First-principles data

At the Boltzmann equation in r²SCAN+U level, Cr2F5 [C2/c] (remark: without scattering by spins) shows a ratio of the lattice thermal conductivity in r2SCAN+U at 300 K in the best direction to that in the worst of 2.36, a lattice thermal conductivity in r2SCAN+U at 300 K in the worst direction of 2.18 W/(m K) and a mean lattice thermal conductivity at 300 K by the Boltzmann equation in r2SCAN+U of 3.95 W/(m K).